[PBE+D3] monoclinic Ga₂S₃ (space group Cc, monoclinic) (remark: the highest polar mode's): transverse optical phonon frequency at the Γ point = 391 cm^-1 [measured: Ga2S3 (γ, F-43m): zone-centre TO phonon 315 cm⁻¹ (298 K, infrared reflectivity)]
[B3LYP] orthorhombic PdSe₂ (remark: it relaxed far from the starting structure; the highest polar mode's): transverse optical phonon frequency at the Γ point = 247 cm^-1
[r²SCAN] Ba3V2O8 (space group R-3m) (remark: the highest polar mode's): transverse optical phonon frequency at the Γ point = 873 cm^-1
[PET-OMat, harmonic, on a structure that the potential relaxed and DFT didn't] rock salt RbI: transverse optical phonon frequency at the Γ point = 64.3 cm^-1 [measured: zone-centre TO phonon 75 cm⁻¹ (infrared reflectivity oscillator fit)]
[r2SCANh] LiV3O8 (space group P21/m) (remark: the highest polar mode's): transverse optical phonon frequency at the Γ point = 1079 cm^-1
[HSE06+D3] chalcopyrite AgGaS2 (space group I-42d) (remark: the highest polar mode's): transverse optical phonon frequency at the Γ point = 383 cm^-1
[GGA-PBEsol] delafossite CuGaO2 (space group R-3m) (remark: the highest polar mode's): transverse optical phonon frequency at the Γ point = 620 cm^-1
[revTPSS] PbF2 (space group Fm-3m): transverse optical phonon frequency at the Γ point = 105 cm^-1 [measured: zone-centre TO phonon 102 cm⁻¹ (fluorite, infrared-active F1u mode)]
[LDA] rock salt EuS (space group Fm-3m, cubic): transverse optical phonon frequency at the Γ point = 236 cm^-1 [measured: zone-centre TO phonon 178.4 cm⁻¹ (cubic, IR measurement)]
[PET-OMAD, harmonic, on a structure that the potential relaxed and DFT didn't] rock salt CdO: transverse optical phonon frequency at the Γ point = 264 cm^-1 [measured: zone-centre TO phonon 32.5 meV]
[BLYP] 2H-WSe₂ (space group P6₃/mmc, hexagonal) (remark: it relaxed far from the starting structure; the highest polar mode's): transverse optical phonon frequency at the Γ point = 281 cm^-1
[PBE+D3] As1 Ga1: transverse optical phonon frequency at the Γ point = 264 cm^-1 [measured: zone-centre TO phonon 8.06 THz (cubic)]